Task: estimate the transition-state theory on ωB97M-V//r2SCAN+rVV10 result for the reaction [C6H6N]* + MoO2Cl2 → Cl* + [C6H6N]MoO2Cl at a full inhibitor layer of aniline (bound by aniline + NH2* → C6H6N* + NH3; 3.8 per nm²), less one molecule per cell, on aminated m-HfO2(001) (3.8 μ-NH2 and 3.8 μ-OH per nm²) (surface cell area 1.06 nm², p = 10 Pa) (remark: not checked against measurements; in the adsorbed product the ligand only bridges to the surface; no saddle was found; the products lie above the transition state; the slab has a lower form; with estimated vibrations).
Answer: common logarithm of the net per-site reaction rate in s⁻¹ at 250 °C, competition from other reactions ignored -2.2, common logarithm of the net per-site reaction rate in s⁻¹ at 400 °C, competition from other reactions ignored 0.7 and common logarithm of the net per-site reaction rate in s⁻¹ at 550 °C, competition from other reactions ignored 1.5

Task: estimate the transition-state theory on r2SCAN+rVV10 result for the reaction MoCl5 → MoCl4* + Cl* at a full inhibitor layer of pinacolborane (bound by HBpin → BC6H12O2* + ½ H2; 2.6 per nm²) on clean Mo(110) (surface cell area 1.54 nm², p = 10 Pa) (remark: not checked against measurements; each molecule is taken to wait as the bound ion; from a constrained structure, not a true saddle; other bonds change too; the adsorbed precursor is ionized, so this holds only at about one per cell; the top may be a constrained point on the way into the layer; with estimated vibrations).
Answer: common logarithm of the net per-site reaction rate in s⁻¹ at 250 °C, competition from other reactions ignored -0.7, common logarithm of the net per-site reaction rate in s⁻¹ at 400 °C, competition from other reactions ignored 2.2 and common logarithm of the net per-site reaction rate in s⁻¹ at 550 °C, competition from other reactions ignored 3.7

Q: What does transition-state theory on rev-vdW-DF2//r2SCAN+rVV10 give for SiH3(NSi2H6) adsorbed on a full inhibitor layer of aniline (bound by aniline → C6H6N* + ½ H2; 4.5 per nm²), less one molecule per cell, on clean TiN(100) (surface cell area 1.78 nm²) (remark: not checked against measurements; with estimated vibrations)?
A: The activation energy of non-dissociative desorption at 250 °C (Arrhenius) is 1.03 eV, the log10 k_des (k_des in s⁻¹) for desorption of the intact molecule at 150 °C is 7.8, the log10 k_des (k_des in s⁻¹) for desorption of the intact molecule at 250 °C is 10.1 and the log10 k_des (k_des in s⁻¹) for desorption of the intact molecule at 350 °C is 11.7.

Task: estimate the transition-state theory on HSE06-D3(BJ)//r2SCAN+rVV10 result for the reaction Ge-H* + RuO4 → Ge-(RuO4·H)* on H-terminated Si0.5Ge0.5(100)-(2×1) (one H per dimer atom) (surface cell area 1.22 nm², p = 10 Pa) (remark: r2SCAN+rVV10 missed its lab check on sticking probabilities; a lower, reacted state exists; one random arrangement of the alloy; with estimated vibrations).
Answer: common logarithm of the net per-site reaction rate in s⁻¹ at 150 °C, competition from other reactions ignored 4.2, common logarithm of the net per-site reaction rate in s⁻¹ at 250 °C, competition from other reactions ignored 3.8, common logarithm of the net per-site reaction rate in s⁻¹ at 350 °C, competition from other reactions ignored 3.5 and common logarithm of the net per-site reaction rate in s⁻¹ at 450 °C, competition from other reactions ignored 3.2

Q: What does r2SCAN+rVV10 give for Mo(CO)6 adsorbed on a full inhibitor layer of octylphosphonic acid (bound by OctPO3H2 + NH2* → PC8H18O3* + NH3; 4.3 per nm²), less one molecule per cell, on a-Si3N4 with 4.3 NH2/nm² and 4.3 NH/nm² (surface cell area 1.16 nm²) (remark: one patch of a glass that a learned potential made; the reference layer relaxed to a lower form; the slab has a lower form)?
A: The smallest separation between an O atom of the molecule and an H atom of an inhibitor is 2.51 Å, the z-position of the precursor Mo relative to the top heavy atom of the undisturbed layer is 1.6 Å and the net Bader charge of the adsorbed molecule is -0.03 e.

Q: What does HSE06-D3(BJ)//r2SCAN+rVV10 give for H2 adsorbed on amorphous WO3 with 4.1 OH per nm² (a model of tungsten's native oxide), carrying the product of O-H* + RuCp2 → O-Ru(C5H5)* + CpH (surface cell area 1.46 nm²) (remark: not checked against measurements; one patch of a glass that a learned potential made; the precursor's own reaction is doubtful)?
A: The E_ads of the molecule (negative = bound) is -0.10 eV.

Task: estimate the optB88-vdW//r2SCAN+rVV10 result for the reaction Mo(MeCp)(CO)2(NO) → Mo(MeCp)(CO)(NO)* + CO (Mo(MeCp)(CO)2(NO) = dicarbonyl(methylcyclopentadienyl)(nitrosyl)molybdenum) at a full inhibitor layer of (dimethylamino)trimethylsilane (bound by SiMe3(NMe2) + H* → SiC3H9* + C2H7N; 2.8 per nm²), less one molecule per cell, on amorphous SiO2 with 4.1 OH per nm² (1.45 nm² cell) (remark: not checked against measurements; an unconfirmed saddle; one patch of a glass that a learned potential made; the slab has a lower form).
Answer: energy of the transition state with respect to the separated reactants 0.79 eV, energy barrier with respect to the adsorbed state 1.75 eV and TS energy on the inhibited surface relative to that on the uninhibited surface, each at its best site 0.11 eV

Task: estimate the transition-state theory on optB88-vdW//r2SCAN+rVV10 result for the reaction HfCpCl3 → Hf(C5H5)Cl2* + Cl* (HfCpCl3 = trichloro(cyclopentadienyl)hafnium) at a full inhibitor layer of acetic acid (bound by AcOH → C2H3O2* + ½ H2; 6.7 per nm²), less one molecule per cell, on clean Cu(111) (surface cell area 1.48 nm², p = 10 Pa) (remark: not checked against measurements; from a constrained structure, not a true saddle; the inhibitors move aside, over an unknown barrier; the product can fall back, so it assumes a further step that takes 1 s; the top may be a constrained point on the way into the layer; with estimated vibrations).
Answer: common logarithm of the net per-site reaction rate in s⁻¹ at 150 °C, competition from other reactions ignored -4.8, common logarithm of the net per-site reaction rate in s⁻¹ at 250 °C, competition from other reactions ignored -6.6 and common logarithm of the net per-site reaction rate in s⁻¹ at 350 °C, competition from other reactions ignored -7.7

Q: What does transition-state theory on rev-vdW-DF2//r2SCAN+rVV10 give for MoCl5 adsorbed on a full inhibitor layer of aniline (bound by aniline → C6H6N* + ½ H2; 3.5 per nm²), less one molecule per cell, on W(110), with half a layer of O in threefold hollows (2×1) (1.70 nm² cell, gas at 10 Pa) (remark: not checked against measurements; with estimated vibrations)?
A: The log10(equilibrium coverage) of the molecularly adsorbed species at 400 °C, as a fraction of sites and with reactions neglected is -0.4.

Task: estimate the HSE06-D3(BJ)//r2SCAN+rVV10 result for the reaction MoO2Cl2 → MoO2Cl* + Cl* at a full inhibitor layer of butanethiol (bound by BuSH + OH* → C4H9S* + H2O; 5.7 per nm²), less one molecule per cell, on Co native oxide surface model: wurtzite CoO(0001), 5.7 OH/nm², all bridging (surface cell area 1.40 nm²) (remark: not checked against measurements; a product has no bond to the surface, and might desorb; a surface atom is drawn up, over an unknown barrier).
Answer: ΔE_rxn (separated reactants → adsorbed products) -1.16 eV

Q: What does transition-state theory on rev-vdW-DF2//r2SCAN+rVV10 give for H2 adsorbed on amorphous Ta2O5 with 4.7 OH/nm² after Ru(chd)(CO)3 → Ru(chd)(CO)2* + CO (surface cell area 1.27 nm², p = 10 Pa) (remark: not checked against measurements; one patch of a glass that a learned potential made; the precursor's own reaction is doubtful; the slab has a lower form)?
A: The log10(equilibrium coverage) of the molecularly adsorbed species at 250 °C, as a fraction of sites and with reactions neglected is -7.5.

Q: What does r2SCAN+rVV10 give for an inhibitor layer of aniline (bound by aniline → C6H6N* + H*) on bare Si-Co-Si-terminated CoSi2(111) surface (1.10 nm² surface unit cell, packing density 0.9 molecules/nm²)?
A: The work function Φ is 4.44 eV.

Q: What does transition-state theory on r2SCAN+rVV10 give for MoO2Cl2 adsorbed on a full inhibitor layer of (dimethylamino)trimethylsilane (bound by SiMe3(NMe2) → SiC3H9* + C2H6N*; 1.1 per nm²), less one molecule per cell, on (2×2)-O/Ru(0001) with 1/4 ML of O at hcp sites (surface cell area 1.76 nm²) (remark: not checked against measurements; with estimated vibrations)?
A: The activation energy of non-dissociative desorption at 400 °C (Arrhenius) is 2.43 eV, the log10 of the pre-exponential for desorption of the adsorbed molecule without reaction, in s⁻¹, at 400 °C is 17.2, the log10 k_des (k_des in s⁻¹) for desorption of the intact molecule at 250 °C is -6.3, the log10 k_des (k_des in s⁻¹) for desorption of the intact molecule at 400 °C is -1.0 and the log10 k_des (k_des in s⁻¹) for desorption of the intact molecule at 550 °C is 2.3.

Task: estimate the r2SCAN+rVV10 result for the reaction HfCl4 → HfCl3* + Cl* at a full inhibitor layer of (dimethylamino)trimethylsilane (bound by SiMe3(NMe2) → SiC4H12N* + CH3*; 1.1 per nm²) on bare W-terminated (0001) WC (surface cell area 0.88 nm²) (remark: not checked against measurements).
Answer: energy of the transition state with respect to the separated reactants -1.76 eV, energy barrier with respect to the adsorbed state 0.10 eV and ΔE_rxn (separated reactants → adsorbed products) -1.82 eV

Task: estimate the r2SCAN+rVV10 result for the reaction Ru(EtCp)* + H2 → RuH(EtCp)* + H* (with that H on an atom that held the fragment) on amorphous MoO3 with 4.1 OH per nm² (a model of molybdenum's native oxide), carrying the product of O-H* + Ru(EtCp)(dmpd) → O-Ru(EtCp)* + Hdmpd (surface cell area 1.46 nm²) (remark: not checked against measurements; from a constrained structure, not a true saddle; one patch of a glass that a learned potential made; the precursor's own reaction is doubtful).
Answer: energy barrier with respect to the adsorbed state 0.71 eV and energy of the transition state with respect to the separated reactants 0.63 eV

Task: estimate the rev-vdW-DF2//r2SCAN+rVV10 result for the reaction HfCp(NMe2)3 → C11H22HfN3* + H* (by C-H scission; HfCp(NMe2)3 = (cyclopentadienyl)tris(dimethylamido)hafnium) on clean NiAl(110) (surface cell area 0.92 nm²) (remark: r2SCAN+rVV10 missed its lab check on barriers; crowded by its periodic images).
Answer: energy barrier with respect to the adsorbed state 1.26 eV

Task: estimate the transition-state theory on r2SCAN+rVV10 result for the reaction Hf(NO3)4 → HfN2O7* + NO2* + NO3* (in which further bonds part too) on bare cubic TaN(100), distorted (1.54 nm² cell, gas at 10 Pa) (remark: this method missed its lab check on sticking probabilities; a lower, reacted state exists; a structure isn't fully relaxed; an upper limit; its electronic state is in doubt; no saddle was found; other bonds change too; the ideal slab's distortion is peculiar to this cell).
Answer: common logarithm of the net per-site reaction rate in s⁻¹ at 150 °C, competition from other reactions ignored 4.1, common logarithm of the net per-site reaction rate in s⁻¹ at 250 °C, competition from other reactions ignored 4.0, common logarithm of the net per-site reaction rate in s⁻¹ at 350 °C, competition from other reactions ignored 4.0 and common logarithm of the net per-site reaction rate in s⁻¹ at 450 °C, competition from other reactions ignored 4.0

Q: What does transition-state theory on r2SCAN+rVV10 give for the reaction Ru(EtCp)* + H2 → RuH(EtCp)* + H* (with that H on an atom that held the fragment) on amorphous Al2O3 (7.2 OH per nm²) after chemisorption of (ethylcyclopentadienyl)(dimethylpentadienyl)ruthenium as O-Ru(EtCp)* at O-H* sites with release of Hdmpd (surface cell area 1.11 nm², p = 10 Pa) (remark: not checked against measurements; a bond of the adsorbed molecule is much longer than in the gas; one patch of a glass that a learned potential made; the slab has a lower form)?
A: The k_B T² d ln k/dT for the reaction from the adsorbed state at 250 °C is 0.79 eV, the log10 of the attempt frequency for reaction from the adsorbed state in s⁻¹ at 250 °C is 13.1, the log10 k_fwd (k_fwd in s⁻¹, adsorbed reactant) at 250 °C is 5.5 and the log10 of the forward rate per site in s⁻¹ at 250 °C, ignoring the reverse reaction is -3.9.